Calculated properties

Compound	Symmetry	Case	Method	Result
silver copper aluminum selenide (AgCuAl2Se4)	I-42m, No. 121	n-type carriers	HSE06 + spin-orbit coupling	Seebeck coefficient at 600 K (doping 1e+18 per cm³) -358 μV/K; Seebeck coefficient at 600 K (doping 1e+19 per cm³) -174 μV/K; Seebeck coefficient at 600 K (doping 1e+20 per cm³) -54 μV/K
CaCuGe2O6	C2/c, No. 15	-	hybrid DFT (HSE06)	electronic permittivity 3.43; refractive index 1.85; birefringence 0.075; reflectance below the gap 0.089; electronic polarisability 12.8 Å³ per formula unit